Simulation summary

gaseous Ir(OH)2 (name: dihydroxoiridium) was studied in G0W0@ωB97X-D3(BJ)//ωB97X-D3(BJ) (remark: not checked against measurements; a ground state's spin is unsure; spin-contaminated), where its ionisation energy of occupied level 13, counted from the highest, degenerate levels grouped equals 31.2 eV and its ionisation energy of occupied level 14, counted from the highest, degenerate levels grouped equals 31.7 eV.
Within G0W0@ωB97X-D3(BJ)//ωB97X-D3(BJ), gaseous MoCl5(NH2) (name: amidopentachloromolybdenum) (remark: not checked against measurements) is found to have an ionisation energy of occupied level 13, counted from the highest, degenerate levels grouped of 18.4 eV, an ionisation energy of occupied level 14, counted from the highest, degenerate levels grouped of 24.7 eV, an ionisation energy of occupied level 15, counted from the highest, degenerate levels grouped of 25.4 eV and an ionisation energy of occupied level 16, counted from the highest, degenerate levels grouped of 27.8 eV.
Within G0W0@ωB97X-D3(BJ)//ωB97X-D3(BJ), gaseous GeO(OH) (name: hydroxooxogermanium) (remark: not checked against measurements) is found to have an ionisation energy of occupied level 13, counted from the highest, degenerate levels grouped of 29.3 eV and an ionisation energy of occupied level 14, counted from the highest, degenerate levels grouped of 31.6 eV.
Within G0W0@ωB97X-D3(BJ)//ωB97X-D3(BJ), gaseous TiCl(NMe2)2 (name: chlorobis(dimethylamido)titanium) (remark: not checked against measurements) is found to have an ionisation energy of occupied level 13, counted from the highest, degenerate levels grouped of 15.6 eV, an ionisation energy of occupied level 14, counted from the highest, degenerate levels grouped of 16.2 eV, an ionisation energy of occupied level 15, counted from the highest, degenerate levels grouped of 20.1 eV, an ionisation energy of occupied level 16, counted from the highest, degenerate levels grouped of 23.0 eV, an ionisation energy of occupied level 17, counted from the highest, degenerate levels grouped of 23.4 eV and an ionisation energy of occupied level 18, counted from the highest, degenerate levels grouped of 27.3 eV.
gaseous Pd(OAc)2 (name: bis(acetato)palladium) was studied in G0W0@ωB97X-D3(BJ)//ωB97X-D3(BJ) (remark: not checked against measurements), where its ionisation energy of occupied level 13, counted from the highest, degenerate levels grouped equals 16.5 eV, its ionisation energy of occupied level 14, counted from the highest, degenerate levels grouped equals 16.9 eV, its ionisation energy of occupied level 15, counted from the highest, degenerate levels grouped equals 18.7 eV, its ionisation energy of occupied level 16, counted from the highest, degenerate levels grouped equals 24.5 eV, its ionisation energy of occupied level 17, counted from the highest, degenerate levels grouped equals 30.4 eV and its ionisation energy of occupied level 18, counted from the highest, degenerate levels grouped equals 33.6 eV.
gaseous Zr(OMe)4(OMe2) (name: (dimethyl ether)tetramethoxozirconium) was studied in G0W0@ωB97X-D3(BJ)//ωB97X-D3(BJ) (remark: not checked against measurements), where its ionisation energy of occupied level 13, counted from the highest, degenerate levels grouped equals 15.0 eV, its ionisation energy of occupied level 14, counted from the highest, degenerate levels grouped equals 15.1 eV, its ionisation energy of occupied level 15, counted from the highest, degenerate levels grouped equals 16.7 eV, its ionisation energy of occupied level 16, counted from the highest, degenerate levels grouped equals 16.9 eV, its ionisation energy of occupied level 17, counted from the highest, degenerate levels grouped equals 21.3 eV and its ionisation energy of occupied level 18, counted from the highest, degenerate levels grouped equals 21.7 eV.
gaseous Pd(allyl) (name: (allyl)palladium) was studied in G0W0@ωB97X-D3(BJ)//ωB97X-D3(BJ) (remark: not checked against measurements), where its ionisation energy of occupied level 13, counted from the highest, degenerate levels grouped equals 18.5 eV, its ionisation energy of occupied level 14, counted from the highest, degenerate levels grouped equals 21.5 eV and its ionisation energy of occupied level 15, counted from the highest, degenerate levels grouped equals 25.0 eV.
Within G0W0@ωB97X-D3(BJ)//ωB97X-D3(BJ), gaseous LaH(NHMe)2 (name: hydridobis(methylamido)lanthanum) (remark: not checked against measurements) is found to have an ionisation energy of occupied level 13, counted from the highest, degenerate levels grouped of 26.2 eV and an ionisation energy of occupied level 14, counted from the highest, degenerate levels grouped of 26.9 eV.
gaseous Co(PF3)3 (name: tris(trifluorophosphine)cobalt) was studied in G0W0@ωB97X-D3(BJ)//ωB97X-D3(BJ) (remark: not checked against measurements), where its ionisation energy of occupied level 13, counted from the highest, degenerate levels grouped equals 15.9 eV, its ionisation energy of occupied level 14, counted from the highest, degenerate levels grouped equals 16.4 eV, its ionisation energy of occupied level 15, counted from the highest, degenerate levels grouped equals 17.5 eV, its ionisation energy of occupied level 16, counted from the highest, degenerate levels grouped equals 18.6 eV, its ionisation energy of occupied level 17, counted from the highest, degenerate levels grouped equals 18.9 eV and its ionisation energy of occupied level 18, counted from the highest, degenerate levels grouped equals 19.5 eV.
gaseous MoCp(NH2)2 (name: diamido(cyclopentadienyl)molybdenum) was studied in G0W0@ωB97X-D3(BJ)//ωB97X-D3(BJ) (remark: not checked against measurements; a ground state's spin is unsure), where its ionisation energy of occupied level 13, counted from the highest, degenerate levels grouped equals 12.2 eV, its ionisation energy of occupied level 14, counted from the highest, degenerate levels grouped equals 12.6 eV, its ionisation energy of occupied level 15, counted from the highest, degenerate levels grouped equals 13.4 eV, its ionisation energy of occupied level 16, counted from the highest, degenerate levels grouped equals 13.8 eV, its ionisation energy of occupied level 17, counted from the highest, degenerate levels grouped equals 14.1 eV and its ionisation energy of occupied level 18, counted from the highest, degenerate levels grouped equals 14.8 eV.
gaseous SeH(NEt2) (name: (diethylamido)hydridoselenium) was studied in G0W0@ωB97X-D3(BJ)//ωB97X-D3(BJ), where its ionisation energy of occupied level 13, counted from the highest, degenerate levels grouped equals 19.1 eV.
gaseous Ni(OH)(dmamp) (name: (1-dimethylamino-2-methyl-2-propoxo)(hydroxo)nickel) was studied in G0W0@ωB97X-D3(BJ)//ωB97X-D3(BJ) (remark: not checked against measurements), where its ionisation energy of occupied level 13, counted from the highest, degenerate levels grouped equals 11.8 eV, its ionisation energy of occupied level 14, counted from the highest, degenerate levels grouped equals 12.0 eV, its ionisation energy of occupied level 15, counted from the highest, degenerate levels grouped equals 12.1 eV, its ionisation energy of occupied level 16, counted from the highest, degenerate levels grouped equals 12.3 eV, its ionisation energy of occupied level 17, counted from the highest, degenerate levels grouped equals 12.4 eV and its ionisation energy of occupied level 18, counted from the highest, degenerate levels grouped equals 12.5 eV.